| Compound | Space group | Functional | Formation energy [eV/atom] |
|---|---|---|---|
| AgFeSe4Sn | Imma | PET-OMat-S (machine-learned potential) | -0.3 |
| uzonite (tetraarsenic pentasulfide) | - | r2SCAN+D3(BJ) | -0.2 |